Simulation summary

reaction MoCp2* → Mo(cyclo[CCHCHCHCH])(Cp)* + H* on Mo(111) | harmonic transition-state theory on RPBE//rev-vdW-DF2 | log10 of the forward rate constant in s⁻¹ (200 °C): 7.1 | log10 of the forward rate constant in s⁻¹ (300 °C): 8.2 | log10 of the forward rate constant in s⁻¹ (400 °C): 9.1 | log10 of the backward rate constant in s⁻¹ (300 °C, per site at unit coverages): 5.5
cleavage of iodine from surface-bound AlBrI, with AlBr and I both staying adsorbed, on Al$_{3}$Ti(110) terminated by aluminum | harmonic transition-state theory on rev-vdW-DF2 (remark: this method missed its lab check on barriers) | log10 of the forward rate constant in s⁻¹ (200 °C): 10.0 | log10 of the forward rate constant in s⁻¹ (300 °C): 10.5 | log10 of the forward rate constant in s⁻¹ (400 °C): 10.8 | log10 of the backward rate constant in s⁻¹ (300 °C, per site at unit coverages): 12.7